Calculated properties

compound & case & method & remark & result \\
\hline
ZrCl4/SiH2Cl2 thermal ALD of ZrSi2 on the Si-terminated ZrSi2(021) surface (axes c < a < b) & doses: 10 Pa for 2 s then 100 Pa for 10 s, with 5 s purges & a mean-field microkinetic model on optB88-vdW//rev-vdW-DF2 (worse than guessing on published processes) & this model missed its lab check; some by-products' volatility is assumed; saturation is unsure, as dense layers rebuild the surface; no growth of ZrSi2, with solid ZrCl3 favoured; that may be false, as this functional puts deposition too far uphill & net Si gain per ALD cycle at a substrate temperature of 100 °C 0.00 atoms/nm²; net Zr gain per ALD cycle at a substrate temperature of 100 °C 0.00 atoms/nm²; net Si gain per ALD cycle at a substrate temperature of 200 °C 0.00 atoms/nm²; net Zr gain per ALD cycle at a substrate temperature of 200 °C 0.00 atoms/nm² \\
thermal ALD of Ti5Si3 on Si/Ti-terminated Ti5Si3(0001) from TiCpCl3, then SiH2Cl2 & doses: 10 Pa for 2 s then 100 Pa for 10 s, with 5 s purges & a mean-field microkinetic model on r2SCAN+rVV10//rev-vdW-DF2 (worse than guessing on published processes) & this model missed its lab check; the model has no sink for the precursor's carbon, so any that stays limits growth; some by-products' volatility is assumed; etching, with solid TiC favoured; that may be false, as this functional puts deposition too far uphill; not yet steady & net Si gain per ALD cycle at a substrate temperature of 300 °C -0.18 atoms/nm²; net Ti gain per ALD cycle at a substrate temperature of 300 °C -0.31 atoms/nm² \\